transition-state theory on rev-vdW-DF2//r2SCAN+rVV10 predicts that the reaction Mo(NMe2)4 → Mo(NMe2)3* + NMe2* (with one of the surface's OH pulled off it and onto the Mo in the product's settled form, so that the unit has no bond to the surface; Mo(NMe2)4 = tetrakis(dimethylamido)molybdenum) on amorphous Al2O3 with 7.2 OH per nm² (1.11 nm² cell, gas at 10 Pa) (remark: this method missed its lab check on sticking probabilities; a higher saddle may lie on the way; a lower, reacted state exists; a structure isn't fully relaxed; crowded by its periodic images; one patch of a glass that a learned potential made; other bonds change too; the slab has a lower form; with estimated vibrations) has a log10 of the rate constant from the adsorbed state in s⁻¹ at 250 °C of 0.0. transition-state theory on ωB97M-V//r2SCAN+rVV10 predicts that the reaction [CH3O3S]* + HfCp(NMe2)3 → NMe2* + [CH3O3S]Hf(C5H5)(NMe2)2 (HfCp(NMe2)3 = (cyclopentadienyl)tris(dimethylamido)hafnium) at a full inhibitor layer of methanesulfonic acid (bound by MeSO3H + NH2* → CH3SO3* + NH3; 3.4 per nm²) on amorphous Si3N4 with surface densities of 4.3 NH2 and 4.3 NH per nm² (cell footprint 1.16 nm², gas pressure set to 10 Pa) (remark: not checked against measurements; from a constrained structure, not a true saddle; its edge-sharing tetrahedra may be unusually reactive; one patch of a glass that a learned potential made; the slab has a lower form; with estimated vibrations) has a log10 of the rate constant from the adsorbed state in s⁻¹ at 250 °C of -27.1. transition-state theory on optB88-vdW//r2SCAN+rVV10 gives the reaction Hf(NMe2)4 → Hf(NMe2)3* + NMe2* (Hf(NMe2)4 = tetrakis(dimethylamido)hafnium) at a full inhibitor layer of trimethylamine (bound by NMe3 → C3H8N* + ½ H2; 3.2 per nm²), less one molecule per cell, on pristine Ru(0001) (cell footprint 1.57 nm², gas pressure set to 10 Pa) (remark: not checked against measurements; from a constrained structure, not a true saddle; the inhibitors move aside, over an unknown barrier; with estimated vibrations) a log10 of the rate constant from the adsorbed state in s⁻¹ at 250 °C of 1.8. transition-state theory on optB88-vdW//r2SCAN+rVV10 predicts that the reaction O-H* + Ti(NMe2)4 → O-Ti(NMe2)3* + HNMe2 (Ti(NMe2)4 = tetrakis(dimethylamido)titanium) at a full inhibitor layer of acetic acid (bound by AcOH + OH* → C2H3O2* + H2O; 3.4 per nm²), less one molecule per cell, on amorphous SiO2 surface with an OH density of 4.1 nm⁻² (cell footprint 1.45 nm², gas pressure set to 10 Pa) (remark: not checked against measurements; from a constrained structure, not a true saddle; one patch of a glass that a learned potential made; the slab has a lower form; with estimated vibrations) has a log10 of the rate constant from the adsorbed state in s⁻¹ at 250 °C of 10.2, a base-10 logarithm of the reverse rate coefficient in s⁻¹ at 250 °C of 5.0 and a log10 of the reactive sticking coefficient at 250 °C of -0.1. transition-state theory on HSE06-D3(BJ)//r2SCAN+rVV10 gives the reaction O-H* + HfCp2Me2 → O-Hf(C5H5)Me2* + CpH (HfCp2Me2 = bis(cyclopentadienyl)dimethylhafnium) at a full inhibitor layer of butanethiol (bound by BuSH + OH* → C4H9S* + H2O; 3.3 per nm²), less one molecule per cell, on amorphous HfO2 with 6.7 OH per nm² (1.19 nm² cell, gas at 10 Pa) (remark: not checked against measurements; one patch of a glass that a learned potential made; with estimated vibrations) a log10 of the rate constant from the adsorbed state in s⁻¹ at 250 °C of -0.2. transition-state theory on rev-vdW-DF2//r2SCAN+rVV10 gives the reaction tBuCOOH → C5H9O2* + H* (by C-H scission; tBuCOOH = pivalic acid) on pristine Cu(111) (cell footprint 0.88 nm², gas pressure set to 10 Pa) (remark: this method missed its lab check on sticking probabilities; with estimated vibrations) a log10 of the rate constant from the adsorbed state in s⁻¹ at 250 °C of -1.6. transition-state theory on optB88-vdW//r2SCAN+rVV10 gives the reaction MoO2Cl2 → MoO2Cl* + Cl* at a full inhibitor layer of butanal (bound by butanal → C4H7O* + ½ H2; 5.9 per nm²), less one molecule per cell, on pristine Mo(110) (cell footprint 1.54 nm², gas pressure set to 10 Pa) (remark: not checked against measurements; from a constrained structure, not a true saddle; the adsorbed precursor is ionized, so this holds only at about one per cell; the top may be a constrained point on the way into the layer; with estimated vibrations) a log10 of the rate constant from the adsorbed state in s⁻¹ at 400 °C of 11.5.